1. indium aluminum nitride (InAl7N8) (space group No. 6), P replacing N (P_N) (site 2 of 8), 1 out of 16: HSE (remark: doubtful: it includes the strain energy of another functional's geometry) substitution energy 3.1 eV
2. Mg-Sc-Rh compound Mg3Sc4Rh (space group No. 123), (110) facet, film thickness 6.9 Å: HSE (remark: doubtful) magnetic moment 0.2 μB/atom
3. ZnSbI (space group No. 63), nanosheet, 1L: LDA electron affinity 4.4 eV
4. IrCuZnGa (space group I-4m2), (100) surface, 5.7 Å film: HSE12 (remark: doubtful: it includes the strain energy of another functional's geometry) surface energy 1.6 J/m2
5. Sc-Fe-Ga compound Sc3Fe8Ga (space group No. 160): PET-OMat-S (machine-learned potential) bulk modulus 81 GPa
6. copper zirconium sulfide (Cu4ZrS4) (space group No. 121): MS0 (remark: doubtful) hole mass (harmonic mean over directions) 1.891 m_e
7. IrNi3B2 (space group C2/m): HSE calculated band gap 0.0 eV
8. KIO2F2 (space group Pca21), (100) surface, 8.3 Å film: GGA-PBEsol ionization potential 6.4 eV
9. Hg3Cs2Ge2S8 (space group No. 2): LDA (remark: doubtful: it includes the strain energy of another functional's geometry) formation energy -0.6 eV/atom
10. RuNi2Cu2Al5 (space group Amm2): r²SCAN formation energy -0.5 eV/atom
11. (11-20)-oriented AlGaNP surface (space group No. 156), film thickness 3.5 Å: PBEsol+D3(BJ) ionization potential 5.7 eV
12. Al3PAs2 (space group C2), (100) surface, 5.9 Å film: r²SCAN electron affinity 5.0 eV
13. SnGe3Si (space group Cm), neutral Ge vacancy (next to 3 Si and 1 Sn), 30-atom cell, from the pure elements: HSE (remark: doubtful: it includes the strain energy of another functional's geometry) formation energy 2.0 eV
14. calcium vanadium oxide (Ca2V3O8) (space group No. 12): r²SCAN calculated band gap 0.4 eV
15. anticotunnite dimagnesium silicide, Cd replacing Mg (Cd_Mg) (13-fold site), 1 out of 32: AM05 (remark: doubtful: it includes the strain energy of another functional's geometry) substitution energy 0.6 eV
16. Al5GaP5As (space group No. 6): SOGGA11 calculated widest gap near the Fermi level 0.946 eV, calculated gap between filled and empty levels 0.946 eV
17. ZrNiSi2 (space group Cmcm), (001) surface, 5.7 Å film: HISS (remark: doubtful: it includes the strain energy of another functional's geometry) surface energy 1.8 J/m2
18. sodium silver hafnium sulfide (NaAg3HfS4) (space group No. 215), neutral Ag-on-S antisite (Ag_S), cell size N_atoms = 36: r²SCAN net spin moment of the cell 1 μB, largest spin moment on one atom 0.152 μB
19. Hf-Ru-Ni compound Hf5Ru4Ni (space group No. 123), (101) facet, film thickness 12.5 Å: r²SCAN (remark: doubtful: the cells may differ in a second way, such as a distortion that only some of them made, so their differences needn't come from the stated change) density of states within about 0.2 eV of the Fermi level 0.545 states/eV per atom
20. Sc4P3S (space group No. 65): GGA-PBEsol bulk modulus 106 GPa
21. yttrium aluminum chloride (Y4AlCl5) (space group No. 12): GGA-PBEsol density of states within about 0.2 eV of the Fermi level 0.373 states/eV per atom, shear modulus (Hill average) 14.60 GPa, Young's modulus (Hill average) 35.81 GPa, Poisson's ratio (Hill average) 0.226, longitudinal speed of sound in a polycrystal 3.421 km/s, transverse speed of sound in a polycrystal 2.034 km/s
22. tetragonal spinel V2MnO4 (space group No. 141), Pb replacing vanadium (Pb_V), 1 out of 8: GGA-PBEsol (remark: not the ground state; doubtful: the cell isn't fully relaxed) substitution energy 3.4 eV
23. Ti8C3N2 (space group No. 12), Bi replacing Ti (Bi_Ti) (next to 3 C and 1 N), 1 out of 16: LDA density of states within about 0.4 eV of the Fermi level 0.544 states/eV per atom
24. LaY5AsP5 (space group P1): WC calculated band gap 0.0 eV